First-principles data

| Compound | Space group | Theory | Volume [Å³ per atom] |
|---|---|---|---|
| TiNb2Fe2Pd | No. 107 | r2SCAN | 14.4 |
| P2SSe2 | No. 12 | rVV10 | 22.8 |
| AlIn3SnO8 | No. 8 | r2SCAN | 13.6 |
| CaNbO3 | No. 167 | TPSS | 12.5 |
| barium metatantalate | No. 55 | PBEsol | 13.7 |
| TiPtAg | No. 107 | OFR2 | 15.9 |
| Rh3Al5 | No. 187 | HSE06 | 14.7 |
| CsRbV2P4 | No. 216 | r2SCAN | 32.3 |
| ZrSn2O6 | No. 162 | PBEsol | 12.2 |
| ZrTiV4Mo6 | No. 12 | r2SCAN | 15.2 |
| MgSbAs | No. 33 | MS2 | 30.8 |
| Sc2InAl3Sb6 | No. 6 | PBEsol | 24.8 |
| B6Ge | No. 166 | rev-vdW-DF2 | 9.6 |
| GaSb2BP4 | No. 6 | r2SCAN | 22.4 |
| Al3BN2Sb2 | No. 156 | rMS-RPBEl | 16.3 |
| Mg2ZnCdPt2O8 | No. 44 | r2SCAN | 11.6 |